According to PBEsol on HSE06 geometries, Pt at the Al position ($\mathrm{Pt_{Al}}$) in alpha-aluminum oxide (charge -2, spin 1/2, about C1 symmetry, nucleus: Al with 6 O at 1.86 to 1.97 Å, 4.59 Å from the atom with the most spin) (remark: this charge is never the stable one) has a ²⁷Al C$_{Q}$ of 1.62 MHz and a net unpaired spin inside the atomic Voronoi polyhedron of 0.003 electrons.